non-crystalline In-Ga oxide of metal composition In:Ga = 1:5, In atom (neighbours O at 2.12, 2.14, 2.14, 2.16, 2.22 and 2.43 Å; nearest metal Ga at 3.09 Å; 3.91 Å from the defect) at interstitial H (charge +1; as a hydroxyl; nearest metals Ga at 2.5 Å, Ga at 2.6 Å, In at 2.8 Å, Ga at 2.8 Å and Ga at 2.8 Å) by r²SCAN ΔSCF (remark: not checked against measurements; a learned potential made the glass; includes a lasting rearrangement of the glass; without the cell's charged background, about 0.2 eV higher per unit of positive charge) => In 3d chemical shift in binding energy, referenced to the average of all In sites in the defect-free film -0.37 eV
gas-phase dissociative electron attachment e⁻ + Cu(acac)(NH3) → Cu(NH3)⁻ (as loosely held pieces) + acac, acac: acetylacetonato by ωB97M-V//ωB97X-D3(BJ) (remark: not checked against measurements) => thermodynamic threshold energy at 0 K 3.24 eV
zinc-blende ZnSe (space group F-43m), Al on Zn's site next to N on Se's site, charge 0, C3v symmetry, local vibrational mode: the 3rd highest of 4 by DFT-r2SCAN => mode kinetic energy fraction on the defect Al 0.57, mode kinetic energy fraction on the defect N 0.17, kinetic energy fraction of the mode localised on the largest contributor of the 3 Zn neighbours at 2.03 Å from the defect N 0.06, mode KE fraction on one Zn at 2.03 Å from defect N (2nd highest of 3 values) 0.06, 3rd highest kinetic energy distribution (KED) fraction among the 3 zinc atoms 2.03 Å from the defect's nitrogen 0.06, kinetic energy fraction of the mode localised on the largest contributor of the 3 Se neighbours at 2.49 Å from the defect Al 0.03
N/CoSi2(111) (Si-Co-Si trilayer termination) at 16.4 N nm⁻², from the clean surface, removal of one surface atom as Co(g), 1.10 nm² cell by r²SCAN+rVV10 (remark: not checked against measurements; a rebuilt layer, which a real surface needn't reach; an upper bound; r2SCAN+rVV10's magnetism here may be an artefact) => removal energy at the easiest site found, with any ligands taken from the surface 4.69 eV
the aqueous cleavage of the Si-O bond of Si(OSiH3)(OH)2-OSiH3 (a cluster model of SiO2) by H3PO4, no further explicit waters, etchant at 1 mol/L, associative path by ωB97M-V/SMD//B3LYP-D4 (remark: this method missed its lab check) => electronic complexation energy (reactant complex minus separated reactants) -40.3 kJ mol⁻¹, electronic energy change from the isolated reactants to the first TS (silicon–oxygen bond formation and hydrogen transfer) 14.2 kJ mol⁻¹, electronic energy of the intermediate adduct with respect to the isolated reactants -5.9 kJ mol⁻¹, relative electronic energy of TS2 (Si-O scission, separated reactants as zero) -2.1 kJ mol⁻¹, ΔE_elec of the product complex vs. separated reactants -31.2 kJ mol⁻¹
clean MgO(100), N atom (bonded to H, C and Si, and to Mg of the surface; one of 2 alike) of intact adsorbed SiH2(NHtBu)2, coverage 0.71 per nm² by HSE06 ΔSCF on r²SCAN+rVV10 geometries (remark: its lab check passed, but had no case like this) => binding energy E_b of the nitrogen 1s level with respect to the vacuum level of the surface without adsorbates (calibrated to one measured line) 402.64 eV
argutite (GeO2), Y dopant on a Ge site (Y_Ge), charge +1, spin 1, about C2v symmetry, nucleus: Ge with 6 O at 1.88 to 1.92 Å, 4.3 Å from the atom with the most spin, mean of 4 alike by DFT-HSE06 (remark: the isotropic part lacks core polarization) => ⁷³Ge A-tensor principal component with the smallest absolute value 0.50 MHz, ⁷³Ge principal hyperfine coupling constant of intermediate magnitude 0.67 MHz, germanium-73 hyperfine interaction along the principal axis of strongest coupling 0.68 MHz
diamond(100)-(2×1), with one H on each dimer atom, etch step H2O2(g) → H2O (near the surface, with no covalent bond to it) + O (on a further C and a further H), with the surface's C-H parted (the first reaction of H2O2 near the C-C dimer bond of (*C)2(*CH)CH), 1.01 nm² cell by r²SCAN+rVV10 => O-O distance at the transition state, a bond that the reaction breaks 2.04 Å, lower bound on the imaginary frequency of the first-order saddle point 676 cm^-1
bulk SnF4 (space group I4/mmm), etch reaction SnF4(s) + 3 Hdmae(g) → SnF(dmae)3(g) + 3 HF(g) (dmae = 2-dimethylaminoethoxide) by HSE06-D3(BJ)//r²SCAN+rVV10 (remark: only r2SCAN+rVV10 has a lab check's verdict) => overall ΔE per removed atom 1.09 eV
reaction Ru(CH2CHCH2)2(cod)* → Ru(CH2CHCH2)(CH2CHCH)(cod)* + H* on Ru(0001) precovered with 1.9 CH2CHCH2 per nm², 1.59 nm² cell, cod: 1,5-cyclooctadiene by rev-vdW-DF2 => TS C···H distance (bond cleavage) 1.53 Å, magnitude of the imaginary frequency at the transition state in the rigid-slab approximation 812 cm^-1, net atomic Bader charges summed over the adsorbate in the transition state -0.34 e, change in forward activation energy on including zero-point energy -0.13 eV
hydroxylated (0001) face of La2O3 in the hexagonal phase with an areal density of 10.0 OH per nm², band of the O-H stretch of weakly hydrogen-bonded OH bonded to Hf and two La (one mode per cell) at the reacting site before the step O-H* + O-HfCl3* → (O)2HfCl2* + HCl (earlier: HfCl4 binds at O-H and loses Cl as HCl), 1.2 nm² cell by DFT-PBEsol (remark: not checked against measurements; one of several forms of this termination; rough, from few k-points) => integrated IR absorption intensity per cell, summed over both in-plane polarisations 16 km/mol
wurtzite GaN (space group P63mc), Si on Ga's site next to a vacancy of Ga, charge 0, C1 symmetry, local vibrational mode: the 2nd highest of 7, mostly of atoms other than the defect's Si by PBEsol at r²SCAN's lattice (remark: the ground state's spin is unsure; may lie within the host's longitudinal optical band) => vibrational frequency in the harmonic approximation 739 cm^-1
HfO2:Sc (Pca2₁, 6.25% cation-site substitution, 1.56% of O sites vacant for charge balance), (111) film at +2% biaxial strain, one quasi-random Hf30Sc2O63 cell, uniform polarization reversal with oxygen crossing the cation planes, through Pbcm by r²SCAN+rVV10 => transition-state cell volume normalised by the number of cation sites 33.35 Å³, calculated band gap (at the transition state) 3.9 eV
ordered ZnSe0.25S0.75 (space group P-43m), N dopant on a Se site (N_Se), an ordered alloy, with the pure elements as reservoirs by rev-vdW-DF2 with HSE06 band edges (remark: not checked against measurements) => defect formation energy at mid-gap 1.77 eV, defect charge state q (E_F at midgap) -1 e
IrSi (space group Pnma), diffusion of interstitial Os, axes b < a < c by optB86b-vdW on r²SCAN geometries (remark: not checked against measurements) => diffusion barrier along [010] 2.15 eV, barrier to migration parallel to the (001) plane 2.45 eV, barrier to long-range 3D migration 2.45 eV, dissolution energy of Os at the rate-limiting saddle point (reference: bulk osmium) 4.79 eV
SiO2 (space group P41212), α-cristobalite structure, in tension along [001], other stresses relaxed by DFT-r2SCAN (remark: past the first instability in r2SCAN) => ε_trans along [100] at ε_axial = +45% -6.2 %, ε_trans along [100] at ε_axial = +47.5% -6.5 %, ε_trans along [100] at ε_axial = +50% -6.8 %, ε_trans along [100] at ε_axial = +51.2% -6.9 %
reaction Ta(NH3)Cp(CO)2* → TaCp(CO)2* + NH3* on N-terminated ε-TaN(10-11) by harmonic transition-state theory on r²SCAN+rVV10//rev-vdW-DF2 (remark: the same calculation in rev-vdW-DF2 missed its lab check on barriers; a bond is so stretched that an adsorbate may be little more than its pieces; a pose with a barely broken bond is lower; further bonds break past the saddle) => log10 k_fwd (s⁻¹) at 200 °C 7.7, log10 k_fwd (s⁻¹) at 300 °C 8.7, log10 k_fwd (s⁻¹) at 400 °C 9.5
aqueous oxidation of the Si-H bond of Si-H at a corner of a ten-atom cage cut from silicon and capped with H, as on a (111) face (a cluster model of silicon) by ClO⁻, 3 further explicit waters, etchant at 1 mol/L, an alternative to the lowest path found, one-step oxidation by ωB97M-V/C-PCM//B3LYP-D4 (remark: this method missed its lab check; only the oxidant's O transfer was searched, and its Cl transfer may be much faster) => largest free energy barrier at 25 °C measured from the reactants or any preceding minimum 95.9 kJ mol⁻¹
m-HfO2, Si–Nb defect pair (Si_Hf–Nb_Hf), net spin 2 μB at charge -1 and 1 μB at charge -2, in a metastable form at charge -2 by HISS (remark: such values missed their lab check) => E_rel (q = -1, from the q = -2 geometry) 1.03 eV, Huang-Rhys parameter for charge state -1, from the relaxed geometry of charge state -2 28, effective phonon energy at charge -1, -1/-2 configuration coordinate 31 meV, effective phonon energy at charge -2, -1/-2 configuration coordinate 28 meV
amorphous Ga-Zn oxide (Ga:Zn = 2:1), O atom (neighbours Ga at 1.90 Å (which has 4 O), Ga at 1.94 Å (4 O), Zn at 2.00 Å (4 O); 1.95 Å from the defect) at an O vacancy (charge +2; the missing O was bonded to 2 Ga and 1 Zn; nearest metals Zn at 1.8 Å, Ga at 2.1 Å, Ga at 2.6 Å, Zn at 3.0 Å and Ga at 3.3 Å), 1 eV broadening, energy scale calibrated to ZnO's measured peak by r²SCAN with a full core hole (remark: not checked against measurements; a learned potential made the glass) => O K-edge absorption cross section at the 1st of 2 peaks 1.50 Mb, absolute height of the 2nd of 2 peaks in the oxygen K-edge absorption spectrum 0.42 Mb
amorphous In-Ga oxide (In:Ga = 2:1), O atom (bonded to 2 In and 1 Ga; 2.55 Å from the defect) at an O vacancy (charge 0; the missing O was bonded to 2 In and 2 Ga; nearest metals In at 1.7 Å, Ga at 1.7 Å, In at 2.1 Å, Ga at 2.9 Å and Ga at 3.6 Å) by DFT-r2SCAN (remark: such values missed their lab check; a learned potential made the glass; includes a lasting rearrangement of the glass) => ¹⁷O QCC (C_Q) 5.41 MHz, η_Q 0.33
bare tetragonal SrTiO3(001), SrO-ended, ordered monolayer of the carboxylic acid C9H18O2 (R-COOH → RCOO* + H*, R = octyl, H* on a surface anion), 3.3 molecules per nm², 1 per cell by r²SCAN+rVV10 on rev-vdW-DF2 geometries (remark: not checked against measurements) => average reaction energy per adsorbate (uncoated surface and gas as reference, negative = favourable) -3.03 eV
AlN(0001) carrying 3 F per 4 outermost Al, recoil ejection of AlF from the surface, kick along the outward normal to the group AlF as a whole with ligands that it shared with its neighbours, which has 3 Al-N, 1 Al-F and 1 F-Al bonds to the surface and whose Al lies 1.69 Å below the highest atom, 1.00 nm² cell at 0 K by r²SCAN molecular dynamics (remark: not checked against measurements; it passes close to another atom; the threshold for a recoil of one of its atoms alone could be quite different) => threshold recoil energy for ejection of Al as AlF2 12.8 eV
anatase TiO2 with 1 Gd for Ti and 1 F for O in 16 formula units, lowest arrangement found, stress-free, space group Pm by DFT-PBEsol (remark: not checked against measurements; functionals give different space groups; 4f levels left out) => calculated band gap 2.1 eV